We ran r2SCAN meta-GGA on non-crystalline Ta17.6Si5.8Ti4.9Hf2.1O69.6 (remark: a learned potential made the glass) and found that its static dielectric constant is 15.3.
When non-crystalline Zn20.4Si12.5In8.7O58.4 is calculated with r2SCAN meta-GGA (remark: a learned potential made the glass), the static dielectric constant is 10.7.
We ran r2SCAN with HSE06's shift on amorphous La59Zr41 oxide (remark: a learned potential made the glass) and found that its calculated optical band gap Eg from the Tauc plot is 5.23 eV and its refractive index (633 nm) is 2.096.
When amorphous Ge23In12S65 is calculated with r2SCAN+rVV10 (remark: a learned potential made the glass), the ρ is 3.249 g/cm3, the tensile modulus is 22.9 GPa, the average atomic coordination is 2.88, the average bond length d_avg is 2.340 Å and the ΔEf is -0.375 eV atom⁻¹.
When non-crystalline GeAsTe (atomic ratio Ge:As:Te = 16:50:34) is calculated with r2SCAN meta-GGA (remark: a learned potential made the glass), the static dielectric constant is 21.4.
When amorphous Si56P24B20 oxide is calculated with r2SCAN with HSE06's shift (remark: a learned potential made the glass), the calculated optical band gap Eg from the Tauc plot is 7.92 eV and the refractive index (633 nm) is 1.486.
When non-crystalline Hf16.5Si9.4Ta6.5O67.7 is calculated with r2SCAN+rVV10 (remark: a learned potential made the glass), the ρ is 6.869 g/cm3, the tensile modulus is 105 GPa, the mean coordination of the cations is 5.44, the average bond length d_avg is 1.970 Å and the ΔEf is -3.32 eV atom⁻¹.
When amorphous Ge50Se31Te19 is calculated with r2SCAN with HSE06's shift (remark: a learned potential made the glass; this method failed a lab check: Tauc gap, between like materials), the calculated optical band gap Eg from the Tauc plot is 0.619 eV.
When amorphous Ge44Se44Te12 is calculated with r2SCAN with HSE06's shift (remark: a learned potential made the glass; this method failed a lab check: Tauc gap, between like materials), the calculated optical band gap Eg from the Tauc plot is 0.843 eV.
When non-crystalline AsSbSe (atomic ratio As:Sb:Se = 35:25:40) is calculated with r2SCAN+D3 (remark: a learned potential made the glass), the formation energy E_f is -0.0360 eV atom⁻¹.
We ran r2SCAN meta-GGA on non-crystalline Hf16.7Si16.7O66.7 (remark: a learned potential made the glass) and found that its static dielectric constant is 9.63.
We ran r2SCAN+rVV10 on amorphous Hf70Al24Sr6 oxide (remark: a learned potential made the glass) and found that its ρ is 8.035 g/cm3, its tensile modulus is 148 GPa, its mean coordination of the cations is 6.06, its average bond length d_avg is 2.097 Å and its ΔEf is -3.61 eV atom⁻¹.